First-principles data

We ran r2SCAN+rVV10 on the band of the rock of CH3 bonded to N (mixed with the antisymmetric N-C stretch of CH3 bonded to N; the 3rd highest in wavenumber of 3 such; 6 modes per cell) at the reacting site after the step O-H* + HfCp(NMe2)3 → O-Hf(NMe2)3* + CpH on (101) surface of α-cristobalite SiO2 with 4.9 Q³ silanols/nm² (cell covering 1.6 square nanometres) (remark: the product may have lower forms) and found that its contribution of the assigned motion to the band is 76 %.